First-principles data

[r²SCAN+rVV10//rev-vdW-DF2] NH adsorbed on the mixed aluminum/nickel-terminated (110) face of NiAl already covered with 7.5 Al(CH3) species per square nanometer, simulation cell of 0.94 nm² in the surface plane (remark: the same calculation in rev-vdW-DF2 missed its lab check on clean surfaces; an adsorbed state may be short-lived): formation energy with NH3(g) and H2(g) as reference states = 0.26 eV, shift in adsorption energy vs. the clean surface (positive if weaker) = 0.61 eV
[rev-vdW-DF2] CH3CC on Al/Cu-terminated θ-CuAl2(101) (remark: this method missed its lab check): formation energy with CH4(g) and H2(g) as reference states = 3.88 eV